Relaxed structures from a DFT study of an interstitial O2 molecule in amorphous In-Ga-Zn oxide (In:Ga:Zn = 1:4:1)

They can include metastable forms and reference structures, such as a clean host or a free molecule. Learned potentials proposed many of the starting structures, and made any amorphous part.

A periodic cell (Ga48In12O104Zn12, net moment 2 μB), relaxed in r2SCAN:
176
Lattice="12.8583 0 0 0 12.8583 0 0 0 12.8583" pbc="T T T"
O 0.749 7.43 0.026
O 2.624 10.945 0.016
Ga 11.876 8.157 0.12
Ga 6.151 10.179 0.101
In 1.714 12.84 0.247
Ga 9.704 2.42 0.252
Ga 6.502 6.719 0.329
Ga 3.413 5.166 0.54
O 11.017 6.462 0.647
O 7.455 11.485 0.61
O 6.005 1.211 0.673
O 8.164 5.864 0.686
Zn 11.655 12.39 0.808
O 11.202 1.559 0.862
O 6.72 8.528 0.864
O 4.141 3.468 0.982
O 1.487 2.105 1.171
Ga 5.033 12.465 1.226
Zn 7.055 4.316 1.477
O 5.114 10.62 1.628
Ga 9.016 11.376 1.605
O 3.422 0.426 1.706
O 8.616 2.854 1.699
O 2.065 8.869 1.746
O 0.494 12.18 1.812
Ga 3.125 2.302 1.983
In 12.543 2.733 1.959
O 5.942 5.994 1.968
O 11.809 8.774 1.975
Zn 7.073 1.538 2.331
O 2.988 5.78 2.292
Zn 3.607 9.745 2.324
Ga 11.312 5.978 2.376
O 8.865 9.692 2.524
O 10.589 11.94 2.502
O 11.058 4.168 2.572
Ga 0.628 8.194 2.625
O 0.202 6.385 2.841
In 6.827 8.785 2.916
O 8.246 12.803 2.986
O 5.638 0.08 3.142
O 6.477 3.205 3.053
Ga 4.58 6.461 3.072
Ga 9.407 3.534 3.199
Ga 10.385 8.867 3.15
Ga 0.349 0.011 3.445
O 10.119 7.023 3.384
O 4.655 8.3 3.451
O 11.925 1.344 3.569
O 0.969 3.685 3.55
Ga 1.621 5.403 3.551
Ga 10.045 0.449 3.651
O 3.701 2.483 3.766
In 3.744 0.083 3.996
O 3.389 10.763 4.096
Ga 6.938 12.02 4.062
Ga 5.208 3.55 4.247
O 1.811 0.633 4.34
O 0.813 8.78 4.304
O 6.254 10.314 4.303
O 9.614 2.134 4.406
O 8.585 4.642 4.36
O 4.702 5.298 4.492
Ga 8.744 6.417 4.477
O 7.272 7.515 4.518
Zn 1.581 10.462 4.705
Zn 1.82 2.544 4.839
O 0.015 11.677 4.843
O 10.839 9.293 4.976
Ga 4.641 9.588 5.031
Zn 11.675 2.525 5.133
O 2.157 6.213 5.123
O 8.506 10.13 5.171
O 10.039 12.37 5.31
Ga 11.273 11.009 5.424
O 7.255 12.506 5.848
O 4.54 0.539 5.916
O 11.041 4.125 5.918
O 5.463 3.193 6.132
Zn 9.219 3.375 6.057
In 1.164 7.832 6.118
O 9.201 7.018 6.19
In 3.912 6.065 6.303
O 12.126 6.996 6.333
O 4.466 8.179 6.309
O 8.389 9.701 6.298
O 12.692 1.663 6.47
Ga 10.664 8.053 6.477
O 2.384 2.685 6.626
O 1.643 9.908 6.568
O 4.575 10.738 6.642
Ga 4.056 2.077 6.777
In 7.264 7.529 6.821
Ga 5.652 12.226 6.776
Ga 8.901 12.798 6.755
In 0.419 12.656 6.945
Ga 11.764 5.295 7.093
O 5.89 5.995 7.051
O 11.78 11.23 7.203
Ga 6.417 4.242 7.348
O 8.218 4.402 7.298
O 9.275 1.61 7.37
Ga 2.887 10.78 7.55
O 0.589 4.842 7.619
O 2.299 12.49 7.705
O 2.118 7.277 7.87
O 9.062 11.459 8.038
In 0.652 2.786 8.073
O 3.612 4.904 8.06
Ga 4.741 8.666 8.123
O 6.526 9.153 8.055
O 10.538 8.782 8.167
O 10.657 5.937 8.42
Ga 10.652 10.588 8.49
O 6.309 12.426 8.463
O 4.419 1.947 8.572
Ga 1.951 5.497 8.678
O 7.766 6.671 8.808
O 11.544 3.2 8.923
Ga 9.024 5.21 8.888
O 3.355 9.621 8.907
Ga 10.01 2.217 8.953
O 0.491 0.862 9.13
O 5.961 4.098 9.213
In 7.42 10.727 9.222
Ga 4.025 3.597 9.391
Zn 5.923 6.022 9.421
O 4.598 7.367 9.452
Ga 5.282 0.653 9.591
O 2.026 3.582 9.575
Ga 1.968 8.269 9.573
Ga 2.112 0.041 9.694
O 8.895 3.509 9.722
In 11.389 7.432 9.806
O 0.202 8.82 9.791
O 3.916 12.344 9.769
O 11.056 10.983 10.213
O 1.568 11.197 10.183
O 10.598 0.963 10.259
O 2.02 6.456 10.257
O 8.367 9.313 10.434
Ga 8.059 7.538 10.462
Zn 7.287 3.28 10.694
O 9.337 6.22 10.746
O 7.955 12.076 10.734
Ga 12.428 1.103 10.776
Zn 11.587 3.992 10.754
O 12.237 5.79 10.836
Ga 12.814 10.631 10.841
O 6.191 1.517 10.909
In 3.695 10.771 11.093
O 3.942 3.271 11.226
O 2.256 1.077 11.344
O 6.525 6.937 11.299
Ga 4.555 7.774 11.282
O 2.811 8.711 11.33
Ga 9.606 12.68 11.318
Ga 1.953 2.984 11.411
O 5.374 9.474 11.404
O 0.062 2.727 11.456
Zn 9.816 9.969 11.541
O 10.695 8.317 11.603
Ga 0.953 6.053 11.704
O 12.681 12.523 11.894
Ga 6.976 0.148 12.133
O 10.227 3.925 12.224
O 5.319 11.96 12.224
O 8.672 1.117 12.32
Ga 5.241 2.669 12.445
O 6.639 3.831 12.413
O 1.861 4.639 12.503
Ga 9.649 5.658 12.505
O 12.829 9.843 12.508
O 4.421 6.529 12.663
O 10.049 11.478 12.744
Ga 1.711 9.234 12.818

A periodic cell (Ga48In12O104Zn12, net moment 2 μB), relaxed in HSE06:
176
Lattice="12.8583 0 0 0 12.8583 0 0 0 12.8583" pbc="T T T"
O 0.748 7.425 0.019
Ga 11.879 8.147 0.112
Ga 6.138 10.185 0.12
Ga 9.701 2.432 0.261
Ga 6.503 6.738 0.334
In 1.698 12.843 0.25
Ga 3.415 5.167 0.541
O 7.454 11.482 0.612
O 5.998 1.209 0.668
O 8.154 5.872 0.678
O 11.003 6.468 0.652
Zn 11.646 12.418 0.805
O 11.201 1.587 0.875
O 6.709 8.539 0.893
O 4.125 3.46 0.968
O 1.471 2.107 1.2
Ga 5.017 12.473 1.219
Zn 7.048 4.32 1.467
O 5.089 10.637 1.622
Ga 9.014 11.37 1.597
O 3.415 0.431 1.698
O 8.619 2.869 1.707
O 2.064 8.874 1.736
O 0.482 12.197 1.812
Ga 3.118 2.299 1.983
In 12.542 2.73 1.993
O 5.925 5.99 1.951
O 11.813 8.766 1.97
Zn 7.064 1.546 2.329
O 2.993 5.779 2.292
Zn 3.61 9.731 2.347
Ga 11.319 5.984 2.375
O 8.878 9.69 2.522
O 10.567 11.963 2.488
O 11.066 4.176 2.571
Ga 0.633 8.193 2.615
O 0.21 6.386 2.831
In 6.837 8.789 2.932
O 8.231 12.809 2.999
O 5.621 0.083 3.143
O 6.478 3.212 3.059
Ga 4.583 6.46 3.07
Ga 10.396 8.866 3.148
Ga 9.42 3.54 3.2
Ga 0.35 0.015 3.448
O 10.133 7.027 3.392
Ga 1.624 5.407 3.55
O 4.665 8.295 3.457
O 11.925 1.34 3.582
O 0.974 3.695 3.563
Ga 10.03 0.45 3.653
O 3.706 2.491 3.757
In 3.742 0.074 3.995
O 3.387 10.759 4.109
Ga 6.921 12.032 4.062
Ga 5.207 3.555 4.247
O 1.824 0.64 4.309
O 0.826 8.762 4.297
O 6.25 10.32 4.293
O 9.621 2.139 4.402
O 8.608 4.654 4.359
O 4.7 5.3 4.49
Ga 8.754 6.427 4.479
O 7.284 7.519 4.515
Zn 1.575 10.448 4.717
Zn 1.841 2.543 4.834
O 0.028 11.684 4.849
O 10.846 9.306 4.977
Ga 4.648 9.588 5.036
O 2.165 6.21 5.123
Zn 11.65 2.495 5.168
O 8.521 10.142 5.157
O 10.044 12.372 5.31
Ga 11.288 11.021 5.425
O 4.541 0.533 5.913
O 11.042 4.116 5.942
O 7.251 12.499 5.853
O 5.463 3.197 6.13
Zn 9.21 3.408 6.053
In 1.165 7.815 6.109
O 9.198 7.043 6.188
In 3.921 6.074 6.297
O 12.129 6.992 6.336
O 4.469 8.181 6.314
O 8.349 9.726 6.257
O 12.703 1.655 6.489
Ga 10.676 8.055 6.472
O 2.388 2.664 6.63
O 1.647 9.875 6.568
O 4.573 10.735 6.641
Ga 4.065 2.074 6.771
In 7.272 7.51 6.841
Ga 5.648 12.22 6.778
Ga 8.903 12.799 6.754
O 5.891 5.999 7.039
In 0.412 12.663 6.983
Ga 11.765 5.295 7.102
O 11.783 11.243 7.201
O 8.203 4.404 7.31
O 9.28 1.601 7.378
Ga 6.404 4.251 7.354
Ga 2.882 10.755 7.543
O 0.584 4.836 7.633
O 2.284 12.456 7.715
O 2.116 7.272 7.86
O 3.615 4.901 8.043
O 9.068 11.452 8.026
In 0.654 2.787 8.078
Ga 4.753 8.66 8.125
O 6.537 9.145 8.051
O 10.557 8.785 8.156
O 10.657 5.939 8.427
Ga 10.66 10.586 8.481
O 6.289 12.398 8.47
O 4.444 1.943 8.56
Ga 1.962 5.498 8.662
O 7.763 6.663 8.82
O 11.549 3.188 8.932
Ga 9.025 5.209 8.895
O 3.36 9.61 8.902
Ga 10.014 2.215 8.955
O 0.499 0.862 9.132
O 5.95 4.107 9.213
In 7.44 10.731 9.212
Ga 4.025 3.587 9.378
Zn 5.931 6.024 9.461
O 4.608 7.371 9.461
Ga 5.278 0.642 9.591
O 2.039 3.574 9.561
Ga 1.972 8.263 9.562
Ga 2.103 0.028 9.709
O 8.893 3.505 9.715
In 11.4 7.429 9.805
O 0.207 8.805 9.783
O 3.905 12.35 9.795
O 2.019 6.454 10.241
O 11.074 10.969 10.197
O 1.563 11.186 10.182
O 10.598 0.961 10.265
O 8.366 9.315 10.424
Ga 8.064 7.543 10.463
Zn 7.281 3.258 10.684
O 7.959 12.077 10.733
Ga 12.431 1.103 10.777
Zn 11.593 3.997 10.764
O 12.244 5.798 10.838
O 9.332 6.223 10.75
Ga 12.817 10.605 10.827
O 6.193 1.501 10.903
In 3.691 10.771 11.101
O 3.944 3.239 11.209
O 6.532 6.956 11.309
Ga 4.539 7.782 11.287
O 2.802 8.713 11.326
Ga 9.595 12.699 11.33
O 2.235 1.074 11.353
O 0.071 2.728 11.439
Ga 1.958 2.982 11.396
O 5.35 9.474 11.437
Zn 9.832 9.974 11.518
O 10.706 8.317 11.591
Ga 0.964 6.056 11.694
O 12.679 12.533 11.898
Ga 6.972 0.142 12.134
O 10.214 3.931 12.223
O 5.323 11.959 12.227
O 8.666 1.128 12.328
Ga 5.236 2.666 12.442
O 6.634 3.817 12.406
O 1.879 4.644 12.479
Ga 9.642 5.661 12.506
O 12.829 9.83 12.495
O 4.419 6.525 12.65
O 10.042 11.484 12.733
Ga 1.709 9.24 12.813
O 2.606 10.957 12.855

A periodic cell (Ga48In12O104Zn12, charge -1, net moment 1 μB), relaxed in r2SCAN:
176
Lattice="12.8583 0 0 0 12.8583 0 0 0 12.8583" pbc="T T T"
O 0.755 7.4 0.008
Ga 11.884 8.123 0.101
Ga 6.143 10.148 0.12
Ga 9.684 2.395 0.248
In 1.701 12.818 0.235
Ga 6.502 6.696 0.328
Ga 3.407 5.143 0.543
O 11.02 6.427 0.623
O 7.445 11.453 0.631
O 5.992 1.184 0.692
O 8.156 5.831 0.685
Zn 11.648 12.364 0.796
O 11.176 1.532 0.871
O 6.723 8.499 0.886
O 4.121 3.437 0.986
O 1.483 2.068 1.154
Ga 5.029 12.432 1.252
Zn 7.037 4.277 1.477
O 5.103 10.587 1.64
Ga 9.012 11.345 1.619
O 3.419 0.395 1.727
O 8.591 2.828 1.693
O 2.095 8.824 1.694
O 0.485 12.153 1.803
O 5.919 5.942 1.944
Ga 3.107 2.271 1.993
In 12.544 2.694 1.955
O 11.84 8.713 1.957
O 2.983 5.759 2.298
Zn 3.602 9.701 2.346
Zn 7.053 1.487 2.369
Ga 11.323 5.945 2.351
O 11.06 4.139 2.544
O 8.89 9.663 2.547
O 10.587 11.922 2.502
Ga 0.67 8.132 2.587
O 0.211 6.333 2.833
In 6.864 8.765 2.944
O 6.439 3.163 3.048
O 8.249 12.766 3.008
Ga 4.582 6.442 3.063
Ga 10.415 8.809 3.138
O 5.654 0.006 3.176
Ga 9.409 3.523 3.171
O 10.107 6.965 3.345
O 4.677 8.274 3.448
O 0.993 3.63 3.528
Ga 0.313 12.804 3.451
Ga 10.051 0.458 3.629
O 11.934 1.326 3.557
Ga 1.627 5.355 3.569
O 3.68 2.438 3.776
In 3.743 0.054 4.008
O 3.379 10.737 4.102
Ga 6.977 11.948 4.112
Ga 5.178 3.526 4.245
O 1.038 8.684 4.245
O 8.549 4.592 4.335
O 1.787 0.549 4.357
O 9.616 2.139 4.378
O 6.304 10.249 4.37
O 4.693 5.282 4.487
Ga 8.769 6.355 4.483
O 7.303 7.461 4.504
Zn 1.535 10.448 4.698
O 12.777 11.599 4.814
Zn 1.755 2.461 4.859
O 11.054 9.181 4.871
Ga 4.642 9.582 5.029
Zn 11.62 2.451 5.165
O 2.121 6.132 5.164
O 10.136 12.542 5.339
Ga 11.085 10.953 5.371
O 8.875 10.372 5.491
O 4.511 0.533 5.935
O 11.028 4.089 5.915
O 7.235 12.559 5.863
Zn 9.194 3.36 6.044
O 5.439 3.196 6.13
In 1.121 7.807 6.111
O 9.242 6.827 6.213
In 3.908 6.071 6.299
O 4.426 8.185 6.301
O 8.803 9.318 6.265
O 12.726 1.606 6.439
O 12.078 7.014 6.36
Ga 10.571 8.082 6.444
O 2.368 2.693 6.623
O 1.582 9.91 6.57
O 4.553 10.743 6.638
Ga 4.035 2.08 6.78
In 7.319 7.601 6.765
Ga 5.642 12.227 6.785
Ga 8.904 12.772 6.752
In 0.343 12.545 6.881
O 5.904 6.036 7.037
Ga 11.732 5.302 7.065
O 11.687 11.144 7.149
Ga 6.394 4.262 7.326
O 8.192 4.356 7.303
O 9.25 1.596 7.379
Ga 2.856 10.77 7.53
O 0.546 4.807 7.622
O 2.225 12.466 7.69
O 2.097 7.255 7.854
O 6.514 9.177 8.033
In 0.628 2.741 8.063
O 3.605 4.9 8.053
Ga 4.741 8.68 8.104
O 9.046 11.46 8.067
O 10.558 8.703 8.219
O 10.664 5.848 8.46
Ga 10.609 10.523 8.485
O 6.286 12.422 8.476
O 4.41 1.949 8.573
Ga 1.924 5.468 8.651
O 7.773 6.684 8.786
O 11.534 3.127 8.943
Ga 8.999 5.191 8.872
O 3.337 9.614 8.886
Ga 9.974 2.19 8.963
O 0.453 0.837 9.138
O 5.943 4.114 9.202
In 7.411 10.719 9.213
Zn 5.92 6.05 9.342
Ga 4.013 3.599 9.393
O 4.59 7.381 9.437
Ga 5.253 0.645 9.595
O 2.013 3.557 9.563
Ga 1.979 8.24 9.557
Ga 2.071 0.018 9.677
O 8.87 3.493 9.729
O 3.886 12.332 9.748
In 11.391 7.394 9.788
O 0.216 8.785 9.799
O 2.022 6.422 10.238
O 11.054 10.948 10.198
O 1.556 11.173 10.182
O 10.561 0.941 10.282
O 8.354 9.301 10.438
Ga 8.053 7.525 10.453
Zn 7.249 3.287 10.682
Zn 11.577 3.97 10.741
O 9.311 6.195 10.749
O 7.925 12.053 10.75
Ga 12.397 1.088 10.777
O 12.237 5.763 10.835
Ga 12.806 10.573 10.81
O 6.162 1.501 10.92
In 3.692 10.759 11.08
O 3.93 3.258 11.225
O 2.253 1.056 11.333
O 6.514 6.931 11.298
Ga 4.564 7.753 11.276
O 2.816 8.691 11.31
Ga 9.577 12.65 11.331
Ga 1.941 2.958 11.403
O 5.367 9.459 11.418
O 0.05 2.707 11.467
Zn 9.822 9.94 11.529
O 10.697 8.287 11.592
Ga 0.959 6.024 11.688
O 12.667 12.512 11.896
Ga 6.952 0.127 12.145
O 10.214 3.895 12.217
O 5.304 11.94 12.238
O 8.648 1.082 12.342
O 6.615 3.809 12.413
Ga 5.223 2.64 12.45
O 1.857 4.614 12.501
Ga 9.638 5.63 12.497
O 12.828 9.818 12.494
O 4.407 6.508 12.656
O 10.036 11.443 12.746
Ga 1.716 9.218 12.789
O 2.618 10.933 12.854

A periodic cell (Ga48In12O104Zn12, charge -1, net moment 1 μB), relaxed in HSE06:
176
Lattice="12.8583 0 0 0 12.8583 0 0 0 12.8583" pbc="T T T"
O 0.759 7.393 0.002
Ga 11.891 8.112 0.092
Ga 6.133 10.156 0.138
In 1.678 12.818 0.239
Ga 9.678 2.411 0.257
Ga 6.503 6.716 0.332
Ga 3.414 5.145 0.54
O 11.007 6.434 0.625
O 7.442 11.455 0.629
O 5.982 1.184 0.687
O 8.147 5.842 0.674
Zn 11.64 12.396 0.799
O 11.166 1.566 0.896
O 6.711 8.511 0.915
O 4.108 3.43 0.969
O 1.467 2.07 1.186
Ga 5.012 12.441 1.242
Zn 7.029 4.282 1.466
O 5.081 10.606 1.634
Ga 9.008 11.345 1.608
O 3.411 0.4 1.724
O 8.591 2.849 1.698
O 2.09 8.83 1.694
O 0.479 12.163 1.816
O 5.908 5.944 1.933
O 11.837 8.711 1.948
Ga 3.104 2.268 1.987
In 12.542 2.695 1.987
O 2.991 5.757 2.295
Ga 11.327 5.954 2.347
Zn 7.042 1.498 2.364
Zn 3.606 9.693 2.362
O 11.067 4.15 2.544
O 8.894 9.668 2.543
O 10.566 11.944 2.485
Ga 0.664 8.14 2.581
O 0.216 6.341 2.818
In 6.877 8.769 2.961
O 8.234 12.773 3.014
O 6.435 3.172 3.052
Ga 4.587 6.444 3.062
Ga 10.416 8.815 3.132
O 5.637 0.014 3.178
Ga 9.423 3.525 3.17
O 10.117 6.974 3.349
O 0.988 3.65 3.544
O 4.687 8.272 3.454
Ga 0.321 12.815 3.46
Ga 10.037 0.455 3.629
O 11.935 1.322 3.572
Ga 1.628 5.366 3.561
O 3.682 2.454 3.765
In 3.74 0.048 4.007
O 3.377 10.734 4.114
Ga 6.962 11.965 4.111
Ga 5.175 3.535 4.243
O 1.001 8.681 4.246
O 1.802 0.564 4.338
O 8.571 4.6 4.328
O 9.622 2.138 4.372
O 6.298 10.26 4.352
O 4.694 5.291 4.489
Ga 8.78 6.361 4.484
O 7.32 7.467 4.506
Zn 1.532 10.431 4.71
Zn 1.79 2.475 4.845
O 12.797 11.615 4.832
O 11.022 9.205 4.873
Ga 4.649 9.584 5.032
Zn 11.608 2.431 5.191
O 2.136 6.144 5.152
O 10.116 12.515 5.327
Ga 11.113 10.965 5.378
O 8.837 10.347 5.553
O 4.51 0.528 5.932
O 11.028 4.081 5.932
O 7.229 12.553 5.868
Zn 9.186 3.384 6.035
O 5.432 3.203 6.127
In 1.121 7.79 6.101
O 9.246 6.822 6.213
In 3.915 6.085 6.294
O 4.437 8.189 6.304
O 8.799 9.293 6.289
O 12.079 7.009 6.352
Ga 10.574 8.076 6.442
O 12.71 1.599 6.472
O 2.364 2.663 6.628
O 1.594 9.868 6.568
O 4.551 10.741 6.639
Ga 4.039 2.077 6.776
In 7.329 7.59 6.776
Ga 5.636 12.223 6.786
Ga 8.901 12.767 6.75
In 0.339 12.561 6.916
O 5.907 6.045 7.034
Ga 11.732 5.301 7.066
O 11.694 11.16 7.152
Ga 6.379 4.271 7.327
O 8.175 4.348 7.309
O 9.259 1.58 7.385
Ga 2.851 10.745 7.524
O 0.541 4.801 7.629
O 2.208 12.428 7.704
O 2.105 7.24 7.838
O 3.61 4.891 8.03
O 6.522 9.171 8.041
In 0.624 2.742 8.071
Ga 4.753 8.678 8.105
O 9.055 11.457 8.069
O 10.593 8.7 8.21
O 10.664 5.845 8.461
Ga 10.616 10.517 8.475
O 6.266 12.395 8.483
O 4.432 1.944 8.562
Ga 1.935 5.46 8.633
O 7.776 6.675 8.792
Ga 8.999 5.185 8.866
O 3.341 9.6 8.881
Ga 9.979 2.184 8.964
O 11.536 3.116 8.954
O 0.462 0.838 9.146
O 5.933 4.123 9.197
In 7.426 10.721 9.208
Ga 4.016 3.588 9.379
Zn 5.926 6.057 9.358
O 4.595 7.387 9.445
O 2.026 3.551 9.547
Ga 2.003 8.221 9.545
Ga 5.247 0.634 9.595
Ga 2.061 0.003 9.698
O 8.868 3.489 9.718
In 11.393 7.383 9.786
O 0.234 8.752 9.781
O 3.874 12.334 9.772
O 2.027 6.413 10.218
O 11.09 10.924 10.177
O 1.552 11.161 10.192
O 10.561 0.936 10.289
O 8.363 9.303 10.422
Ga 8.059 7.529 10.45
Zn 7.241 3.27 10.667
Zn 11.581 3.975 10.749
O 7.926 12.056 10.749
Ga 12.4 1.09 10.783
O 12.248 5.769 10.832
O 9.314 6.206 10.75
Ga 12.821 10.489 10.767
O 6.161 1.489 10.913
In 3.69 10.761 11.094
O 3.933 3.232 11.206
O 2.24 1.053 11.344
O 6.522 6.955 11.304
Ga 4.562 7.762 11.281
O 2.814 8.689 11.309
Ga 9.562 12.673 11.347
O 0.062 2.714 11.45
Ga 1.947 2.955 11.386
O 5.349 9.464 11.447
Zn 9.843 9.949 11.505
O 10.719 8.293 11.575
Ga 0.973 6.026 11.675
O 12.668 12.547 11.926
Ga 6.945 0.124 12.144
O 10.199 3.903 12.213
O 5.304 11.942 12.24
O 8.639 1.096 12.351
Ga 5.22 2.638 12.442
O 6.612 3.797 12.403
O 1.879 4.619 12.477
Ga 9.63 5.635 12.495
O 12.836 9.801 12.473
O 4.412 6.506 12.646
O 10.027 11.451 12.733
Ga 1.72 9.223 12.79
O 2.605 10.942 12.847

A periodic cell (Ga48In12O104Zn12, charge -2), relaxed in r2SCAN:
176
Lattice="12.8583 0 0 0 12.8583 0 0 0 12.8583" pbc="T T T"
O 0.725 7.467 0.012
O 2.61 10.966 0.061
Ga 11.844 8.25 0.169
Ga 6.171 10.203 0.166
In 1.707 0.005 0.268
Ga 9.68 2.498 0.255
Ga 6.524 6.789 0.408
Ga 3.401 5.181 0.575
O 11.046 6.498 0.641
O 7.473 11.551 0.554
O 5.999 1.254 0.724
O 8.167 5.907 0.734
O 11.203 1.664 0.827
Zn 11.623 12.514 0.779
O 4.119 3.478 1.024
O 6.701 8.568 1.001
O 9.684 9.455 1.104
O 1.486 2.128 1.183
Ga 5.045 12.486 1.302
Ga 9.123 11.22 1.364
Zn 7.051 4.358 1.494
O 3.413 0.436 1.745
O 8.624 2.972 1.706
O 2.142 8.81 1.715
O 5.127 10.61 1.702
O 0.449 12.216 1.809
Ga 3.109 2.307 2.037
In 12.547 2.754 1.996
O 5.904 6.008 1.994
O 12.01 8.701 2.05
O 2.964 5.749 2.348
Zn 7.023 1.614 2.421
Ga 11.349 6.043 2.38
Zn 3.562 9.799 2.379
O 10.457 12.064 2.383
O 11.099 4.229 2.575
Ga 0.77 8.108 2.677
Ga 10.306 8.915 2.764
O 0.246 6.327 2.901
O 8.085 10.511 2.974
O 6.456 3.294 3.087
Ga 4.547 6.456 3.11
In 6.587 8.88 3.065
O 8.172 0.323 3.201
Ga 9.44 3.626 3.199
O 5.645 12.82 3.165
O 10.098 7.104 3.29
Ga 0.326 0.003 3.46
O 4.529 8.285 3.519
Ga 9.968 0.513 3.626
O 11.914 1.346 3.56
O 0.996 3.614 3.604
Ga 1.631 5.332 3.646
O 3.716 2.45 3.812
O 9.091 9.872 3.872
In 3.769 0.066 4.037
Ga 7.064 11.896 4.017
O 3.305 10.777 4.155
Ga 5.18 3.563 4.289
O 1.169 8.668 4.329
O 1.812 0.584 4.359
O 9.701 2.268 4.44
O 8.637 4.765 4.35
Ga 8.753 6.56 4.432
O 4.672 5.305 4.54
O 7.176 7.5 4.533
O 6.112 10.3 4.603
Zn 1.491 10.47 4.794
O 12.811 11.672 4.845
Zn 1.741 2.454 4.954
O 11.051 9.25 5.118
Ga 4.491 9.598 5.139
Zn 11.633 2.521 5.156
O 2.116 6.099 5.244
O 10.04 12.424 5.283
Ga 11.178 10.995 5.433
O 7.283 12.381 5.851
O 4.574 0.496 5.954
Zn 9.218 3.516 6.01
O 11.076 4.151 5.967
O 5.491 3.191 6.162
O 9.185 7.134 6.164
In 1.156 7.803 6.192
O 12.834 1.723 6.394
In 3.901 6.058 6.365
O 12.14 6.969 6.446
O 4.392 8.166 6.372
Ga 10.702 8.088 6.498
O 2.463 2.722 6.674
O 1.538 9.932 6.672
Ga 5.679 12.102 6.739
Ga 8.894 12.757 6.737
Ga 4.108 2.039 6.805
In 7.253 7.588 6.785
O 4.459 10.711 6.775
In 0.388 12.67 6.936
O 5.903 6.014 7.072
Ga 11.773 5.27 7.194
O 11.708 11.35 7.216
O 8.229 4.434 7.327
O 9.256 1.575 7.368
Ga 6.431 4.256 7.374
O 0.622 4.852 7.685
Ga 2.782 10.802 7.668
O 2.266 12.54 7.732
O 2.135 7.266 7.931
O 6.557 9.224 7.975
O 9.045 11.345 7.955
In 0.7 2.8 8.092
Ga 4.755 8.759 8.129
O 3.658 4.941 8.151
O 10.561 8.776 8.212
O 6.291 12.388 8.447
O 10.629 5.951 8.464
Ga 10.665 10.585 8.502
O 4.457 1.956 8.604
Ga 1.976 5.497 8.755
O 7.75 6.738 8.832
Ga 10.008 2.265 8.889
O 11.546 3.251 8.864
Ga 8.994 5.259 8.946
O 3.344 9.632 8.973
O 0.487 0.905 9.14
O 5.996 4.123 9.244
In 7.46 10.737 9.228
Ga 4.069 3.6 9.438
Zn 5.906 6.057 9.378
O 4.659 7.46 9.479
Ga 5.308 0.627 9.586
O 2.058 3.584 9.604
Ga 2.025 8.265 9.623
Ga 2.109 0.086 9.728
O 8.901 3.526 9.727
In 11.444 7.467 9.781
O 0.269 8.835 9.796
O 3.911 12.355 9.798
O 10.608 1.017 10.19
O 11.094 10.984 10.198
O 1.573 11.234 10.192
O 2.098 6.461 10.328
Ga 8.046 7.59 10.502
O 8.362 9.367 10.525
Zn 11.567 4.025 10.73
O 7.889 12.185 10.679
Ga 12.414 1.135 10.78
Zn 7.343 3.239 10.767
O 12.302 5.79 10.755
O 9.284 6.239 10.784
Ga 12.818 10.62 10.82
O 6.138 1.533 10.935
In 3.703 10.804 11.155
Ga 9.532 12.818 11.224
O 3.945 3.33 11.274
Ga 4.59 7.798 11.33
O 2.281 1.119 11.368
O 0.056 2.77 11.425
Ga 1.95 3.015 11.443
O 6.52 7 11.377
O 2.841 8.74 11.375
O 10.778 8.324 11.538
O 5.389 9.513 11.472
Ga 0.949 6.081 11.728
Zn 9.844 9.952 11.719
O 12.721 12.591 11.905
Ga 6.946 0.191 12.165
O 8.61 1.293 12.21
O 10.224 3.992 12.211
O 5.279 11.996 12.302
O 6.636 3.848 12.44
Ga 5.231 2.694 12.487
O 1.838 4.657 12.543
Ga 9.646 5.717 12.538
O 12.836 9.898 12.518
O 10.083 11.702 12.567
O 4.395 6.551 12.703
Ga 1.701 9.24 12.833
